DFT results

* LuMgPO [R-3m]: DFT (PBEsol) static dielectric constant κ 16.5
* Cu2ZnPbS2Se2 [Fmm2]: optB88-vdW (remark: without LO-TO splitting) top zone-centre optical mode 276 cm^-1
* In4GaP3Sb2 [R3m], +0.8% biaxial strain in the (11-20) plane: DFT (PBEsol) volume 28.1 A^3/atom
* RhCoP [P4/nmm]: DFT (PBEsol) calculated E_gap 0.00 eV
* CuAl3P2Se2 [P-4m2]: DFT (r2SCAN) average electron effective mass 0.41 m_0
* Hf2SSe2Te [P3m1], -0.75% uniaxial strain along [11-20]: r2SCAN+D3(BJ) frequency of the lowest Γ-point optical mode (negative values denote imaginary frequencies) 20.25 cm^-1
* Mg2Hf2Ti [I4/mmm]: DFT (r2SCAN) calculated E_gap 0.00 eV
* Cu2HfSe3 [P2_1/m]: DFT (r2SCAN) frequency of the lowest Γ-point optical mode (negative values denote imaginary frequencies) 42.35 cm^-1, mean κ_lat (T = 300 K) 0.948 W/mK, orientation-averaged phonon thermal conductivity at room temperature for isotopically pure material 0.950 W/mK
* RbK2YI6 [R-3]: DFT (r2SCAN) (remark: doubtful) average electron effective mass 2.89 m_0
* Zn2Sb2O7 [C2/c], on the lattice of Zn2V2O7: DFT (PBEsol) frequency of the lowest Γ-point optical mode (negative values denote imaginary frequencies) 38.28 cm^-1
* Sr2CdO3 [I4/mmm], at 16 GPa: EV93 average ε_∞ 4.320, directionally averaged long-wavelength refractive index 2.079, refractive index difference n_e − n_o 0.006
* Y2ZnIn [Fm-3m], +0.5% biaxial strain in the (110) plane: hybrid DFT (HSE06) density of electronic states g(E) within roughly 0.2 eV on either side of the Fermi level 0.522 states/eV per atom, mean magnitude of the group velocity on the Fermi surface 4.641 10⁵ m/s, E_strain 0.484 meV per atom, average in-plane stress (σ_xx + σ_yy)/2 (tensile > 0) 0.654 GPa
* Li2ZnSnSe2Te2 [C2]: DFT (PBEsol) frequency of the lowest Γ-point optical mode (negative values denote imaginary frequencies) 51.19 cm^-1
* PdPt2Sb2 [R-3m], +1% uniaxial strain along [1-100]: DFT (r2SCAN) volume 20.0 A^3/atom
* KCdCl2Br [P4/mmm]: DFT-LDA bulk elastic modulus 37 GPa
* bromellite (beryllia): WC calculated minimum direct band gap 7.508 eV [measured: band gap 10.63 eV (wurtzite, 77 K, direct)]
* MgCd3Se3Te [P3m1]: DFT (r2SCAN) volume 29.8 A^3/atom
* RbHg2InSe4 [I222], on the lattice of CsHg2InSe4: DFT (r2SCAN) static dielectric constant κ 8.2
* CaAg [Cmcm]: hybrid DFT (HSE06) (remark: without LO-TO splitting) top zone-centre optical mode 167 cm^-1
* Re2FeAl [Pmmm]: DFT (PBEsol) volume 13.3 A^3/atom
* MgRuRhSi [F-43m]: DFT (PBEsol) density of electronic states g(E) within roughly 0.2 eV on either side of the Fermi level 0.305 states/eV per atom, mean magnitude of the group velocity on the Fermi surface 7.528 10⁵ m/s, Hill shear modulus 103.9 GPa, aggregate Young's modulus Y (VRH) 267.1 GPa, elastic tensor component C11 372.6 GPa, elastic tensor component C12 125.2 GPa
* MoRh2 [P63/mmc]: DFT (r2SCAN) calculated E_gap 0.00 eV [measured: band gap 0 eV (ε, hexagonal, a metal, no gap)]
* BeCd3S4 [P-43m]: HISS calculated E_gap 3.23 eV
* AgCu4Sn [F-43m]: optB86b-vdW volume 14.4 A^3/atom